Simulation summary

compound & space group & case & theory & shortest F-W distance [Å] & shortest F-C distance [Å] & distance of F from the nearest ideal W site [Å] & length of F's hop [Å] \\
\hline
tungsten hemicarbide & P3̄1m, trigonal & interstitial fluorine diffusion, at the highest saddle for diffusion within the (001) plane, F next to 6 W and 3 C & DFT (r2SCAN) & 2.15 & 2.42 & 1.89 & 3.08 \\